Calculated properties

At the rev-vdW-DF2//r²SCAN+rVV10 level, the reaction Si2H6(g) → SiH3* + SiH3* (dissociative adsorption; SiH3 goes to the In adatom and SiH3 to the In rest atom) at an adatom and the nearest rest atom (bare In and bare In) on clean InN(0001)-(2×2) with In adatoms (1.30 nm² surface cell) (remark: not checked against measurements; its electronic state is in doubt) shows a reaction energy ΔE, separated reactants → product of -0.67 eV.